barium zirconium sulfide Ba2Zr3S8 [C2/m, no. 12] by HSE06 => computed energy gap 2.4 eV